Sr-Au-Al compound SrAuAl₃ (I4mm) / PET-OMAD-S (machine-learned potential) / elastic constant C44 44.82 GPa / Poisson's ratio (Hill average) 0.283 / longitudinal speed of sound in a polycrystal 4.420 km/s / transverse speed of sound in a polycrystal 2.429 km/s / elastic Debye temperature 292.4 K
Mg2AsH (R-3m) / PET-MAD-S 1.6+D3(BJ) (machine-learned potential) / elastic constant C44 12.85 GPa / Poisson's ratio (Hill average) 0.290 / longitudinal speed of sound in a polycrystal 5.564 km/s / transverse speed of sound in a polycrystal 3.028 km/s / elastic Debye temperature 361.8 K